Calculated properties

## NiPtO3 (R-3), (11-20) surface, 10.3 Å film
r2SCAN results
remark: not the ground state
electron affinity: 6.33 eV

## In2Po5, sheet
HISS results
ionization energy: 5.13 eV

## ReOF2, neutral F vacancy (V_F) (site 2 of 2) in a sheet, 32 atoms/cell
PBEsol results
remark: doubtful
work function: 6.52 eV

## Y5S6 (C2/m, monoclinic), (010) facet, film 17.3 angstroms in thickness
HSE06 results
density of states within about 0.2 eV of the Fermi level: 0.331 states/eV per atom

## Ge6Si3C (Cm, monoclinic)
GFN1-xTB (tight binding) results
density of states within about 0.4 eV of the Fermi level: 0.114 states/eV per atom

## PtAuBi2 (R-3m, rhombohedral), (11-20) facet, film 6.0 angstroms in thickness
HLE17 results
density of states within about 0.2 eV of the Fermi level: 0.562 states/eV per atom

## La2Zn3MnGe4 (P-4m2), neutral Mn interstitial, 30-atom cell
r2SCAN results
density of states within about 0.4 eV of the Fermi level: 0.347 states/eV per atom
spin polarisation near the Fermi level: -29.70 %
net spin moment of the cell: 13.68 μB
largest spin moment on one atom: 3.941 μB

## Fe9Co2Pt (P4/mmm, tetragonal)
HSEsol results
density of states within about 0.4 eV of the Fermi level: 0.329 states/eV per atom
spin polarisation near the Fermi level: -37.00 %
largest spin moment on one atom: 3.197 μB

## Au2Ag (I4/mmm, tetragonal), Ag-site Li (Li_Ag), substitution level 1/9
PBEsol results
substitution energy: -1.02 eV

## SrBiVO5 (P-1), neutral V vacancy, 32-atom cell
DD-PBE0 results
calculated widest gap near the Fermi level: 3.278 eV
calculated gap between filled and empty levels: 3.278 eV
net spin moment of the cell: 1 μB
largest spin moment on one atom: 0.330 μB

## D0c Pt3Al, Al-site Nb (Nb_Al), x_Nb = 12.5%
PBEsol+SOC results
remark: doubtful
density of states within about 0.4 eV of the Fermi level: 0.517 states/eV per atom

## RhPtPd2Ga2 (Pmc21, orthorhombic), (110) facet, film 7.2 angstroms in thickness
PBEsol results
density of states within about 0.2 eV of the Fermi level: 0.599 states/eV per atom

## LuScS2Br2, Br-site Se (Se_Br) (next to 2 Lu) in a sheet, substitution level 1/12
HSE06 results
lattice constant a: 3.867 Å
lattice constant b: 5.184 Å
height between the outermost atoms: 6.044 Å
mean distance from the doped site to its 2 nearest neighbours: 2.818 Å
change in area per atom: 0.126 %

## Na2TiO3 (C2/c), (001) surface, 5.0 Å film
SevenNet-0+D3(BJ) (machine-learned potential) results
surface energy: 1.03 J/m²

## YRh2GaSi (P4/nmm, tetragonal)
LDA results
remark: doubtful: it includes the strain energy of another functional's geometry
formation energy: -1.01 eV per atom

## Ti2Al (P63/mmc, hexagonal), (10-10) facet, film 7.8 angstroms in thickness
LDA results
calculated band gap: 0.00 eV

## YAgSeTe (Cmm2, orthorhombic), neutral Ag-on-Y antisite defect (Ag_Y) (next to 4 Se and 2 Te), 32 atoms/cell
HSE06 results
calculated widest gap near the Fermi level: 1.225 eV
calculated gap between filled and empty levels: 0.000 eV

## Hf2S3Se (Pm, monoclinic), two-dimensional crystal, 2-layer
PET-OMat-S+D3(BJ) (machine-learned potential) results
cleavage energy: 0.42 J/m²

## TaRh2Zn (I4/mmm, tetragonal), Rh-site Pt (Pt_Rh), substitution level 1/16
r2SCAN results
density of states within about 0.4 eV of the Fermi level: 0.318 states/eV per atom

## CoPt7 (Fm-3m, cubic)
HSEsol results
density of states within about 0.4 eV of the Fermi level: 0.583 states/eV per atom
spin polarisation near the Fermi level: -25.25 %
largest spin moment on one atom: 2.511 μB

## Nb2CN (Cmc21)
LDA results
density of states within about 0.4 eV of the Fermi level: 0.532 states/eV per atom

## LaYPdCu (F-43m, cubic), (110) facet, film 7.5 angstroms in thickness
HSE06 results
remark: doubtful
density of states within about 0.2 eV of the Fermi level: 0.616 states/eV per atom

## BaPdTe (I41md, tetragonal), (110) facet, film 11.4 angstroms in thickness
r2SCAN results
electron affinity: 2.74 eV

## Ni3P (Cmcm, orthorhombic)
HSE06 results
calculated band gap: 0.00 eV
experiment: Ni3P (I-4): band gap 0 eV (a metal, no gap)

## Mg3Sc4Hf (P4/mmm, tetragonal), (110) facet, film 6.8 angstroms in thickness
r2SCAN+SOC results
work function: 3.34 eV

## Ca2IrB (R3m, rhombohedral), neutral Ca vacancy (V_Ca) (site 2 of 2), 28-atom supercell, referenced to the pure elements
r2SCAN results
formation energy: 1.70 eV

## Cd4HgZn3Se8 (Cm, monoclinic)
MS2 results
calculated widest gap near the Fermi level: 0.678 eV
calculated gap between filled and empty levels: 0.678 eV

## Y3RhAl3Ge2 (P-62m, hexagonal)
PBEsol results
calculated band gap: 0.00 eV

## SrCuGe (P-6m2, hexagonal), Cu-site Fe (Fe_Cu), substitution level 1/8
r2SCAN results
remark: doubtful
density of states within about 0.4 eV of the Fermi level: 0.485 states/eV per atom

## Hf3Zr2N5 (Cm), neutral N vacancy (site 3 of 5), 30-atom cell
HSE12 results
density of states within about 0.4 eV of the Fermi level: 0.235 states/eV per atom

## Sr3GeO (Pnma), Se substituting for O, 1 in 8
HSE06 results
calculated widest gap near the Fermi level: 1.103 eV
calculated gap between filled and empty levels: 1.103 eV

## MnRh2Al3 (P4/mmm, tetragonal)
PBEsol+DMFT results
largest lasting moment of a d shell in the paramagnet: 1.911 μB
largest instantaneous moment of a d shell: 2.541 μB